Computed values

Crystal & Space group & System & Method & Remark & Result & measured \\
\hline
Ta3W2Mo & P4/mmm & - & EAM (force field) & - & bulk elastic modulus 234 GPa & - \\
CaIrRuSn2 & I-4m2 & - & HISS+SOC & - & lowest zone-centre optic mode frequency (negative when imaginary) 85.71 cm⁻¹ & - \\
LaNiPdAs2 & I-4m2 & +1.5% equibiaxial strain in (110), other strain components zero & MACE-MPA-0 (machine-learned potential) & - & total energy per atom referenced to zero strain 5.074 meV/atom; mean in-plane stress (negative in compression) 2.758 GPa & - \\
Hg4SSe2Te & R3m & - & PET-OMat-S (machine-learned potential) & without LO-TO splitting & maximum zone-center phonon frequency (no LO-TO splitting) 232 cm⁻¹ & - \\
AgY2AsTe2 & I-4m2 & - & r2SCAN & - & atomic volume 36 Å³/atom & - \\
Ba3PbSn2O9 & P-3m1 & - & PBEsol & - & theoretical VBM–CBM gap 0.0 eV & - \\
BaCuGa3 & I4mm & - & PBEsol & - & atomic volume 21 Å³/atom & - \\
Zr2SSe3 & Pm & - & r2SCAN+D3(BJ) & - & formation energy from the elements -1.7 eV atom⁻¹ & - \\
TaNb2S6H3 & Cm & - & rVV10 & - & lowest zone-centre optic mode frequency (negative when imaginary) 136.1 cm⁻¹ & - \\
HfTa2C2 & Immm & - & r2SCAN & - & unit-cell edge length a 3.214 Å; unit-cell edge length b 4.337 Å; c lattice constant 9.819 Å; density 13.70 g cm⁻³; average nearest-neighbor distance 2.199 Å & - \\
paramontroseite vanadium(IV) oxide & Pnma & under biaxial strain of -1% in the (001) plane & PBEsol+U & - & electronic density of states near the Fermi level (within about 0.4 eV) 0.130 states/eV per atom; spin polarisation near the Fermi level 99.93 %; maximum atom-resolved spin moment 1.091 μ_B & - \\
Cd3AsBr2Cl & Pm & - & PBEsol & - & harmonic average of the effective mass of holes over crystal directions 0.221 m0; Voigt–Reuss–Hill shear modulus 6.09 GPa; Young's modulus E in the Hill approximation 16.19 GPa; ν (Hill average) 0.330; v_L (polycrystal) 2.368 km/s & - \\
spinel CdAl2O4 & Fd-3m & +1.5% shear strain between [110] and [001] & HSE06 & - & theoretical VBM–CBM gap 4.4 eV & - \\
YIrCoO6 & P312 & - & PBEsol & not the ground state & lowest zone-centre optic mode frequency (negative when imaginary) 140.3 cm⁻¹ & - \\
CrHfAs2 & P-3m1 & - & LDA & - & total magnetic moment per atom 0.0 μB per atom & - \\
TiAu2Sn & P4/mmm & - & LAK & - & atomic volume 19 Å³/atom & - \\
strontium carbonate & R3m & - & PBEsol & - & lowest zone-centre optic mode frequency (negative when imaginary) 117.5 cm⁻¹; orientationally averaged electronic relative permittivity ε_r,∞ 2.908; polarization-averaged long-wavelength refractive index 1.705; refractive index difference n_e − n_o -0.209 & SrCO3 (Pnma): refractive index = 1.61 (at 589 nm); SrCO3 (strontianite, Pnma): size of the birefringence = 0.148 (at 589 nm) \\
Li3TaSe3S & Cm & - & HSE06 & - & theoretical VBM–CBM gap 3.1 eV & - \\
CaF2-type nickel disilicide & - & under biaxial strain of +0.75% in the (110) plane & PBEsol & - & theoretical VBM–CBM gap 0.0 eV & - \\
InGaAl2P4 & Pmm2 & - & PBEsol & - & formation energy from the elements -0.4 eV atom⁻¹ & - \\
CsRb2KH4 & P4/mmm & - & HSE06 & - & theoretical VBM–CBM gap 3.2 eV & - \\
VRuAgZn & F-43m & - & PBEsol & - & electronic density of states near the Fermi level (within about 0.2 eV) 0.998 states/eV per atom; average Fermi velocity 2.796 10⁵ m/s; spin polarisation near the Fermi level 27.28 %; maximum atom-resolved spin moment 0.962 μ_B & - \\
LaYSc2Au4Al4 & C2/m & - & PBEsol & - & Debye temperature from elastic constants 304.4 K & - \\
In4SSe3Te2 & R3m & - & rVV10 & - & formation energy from the elements -0.4 eV atom⁻¹ & - \\
monoclinic AlNbO4 & C2/m & +2% biaxial strain in the (001) plane & LDA & - & atomic volume 12 Å³/atom & - \\
CoNiB2 & Amm2 & - & HSE06 & - & formation energy from the elements -0.1 eV atom⁻¹ & - \\
ordered Ta0.5Nb0.5Pd & P4/mmm & - & TPSS & - & electronic density of states near the Fermi level (within about 0.2 eV) 0.784 states/eV per atom & - \\
Cu5Ge & Cmmm & - & LDA & - & atomic volume 12 Å³/atom & - \\
barium metaantimonate & C2/m & - & r2SCAN+D3(BJ) & - & CBM effective mass 0.45 m0 & - \\
Pd5PtAg2 & P2/m & - & PBEsol & - & electronic density of states near the Fermi level (within about 0.4 eV) 1.245 states/eV per atom; Voigt–Reuss–Hill shear modulus 57.38 GPa; Young's modulus E in the Hill approximation 156.4 GPa; maximum phonon frequency at Γ (simulation cell) 223.7 cm⁻¹; alloy formation enthalpy from the R-3m parent compounds Pt3Ag and Pd3Ag -12.45 meV/atom; ν (Hill average) 0.363 & - \\
Ti2TaSi3 & P2/m & - & HSE12+SOC & - & atomic volume 15 Å³/atom & - \\
K3Sc3Se2STe3 & Cm & - & r2SCAN & - & average distance from Se to its 3 nearest neighbors 2.780 Å; average distance from S to its 3 nearest neighbors 2.655 Å & - \\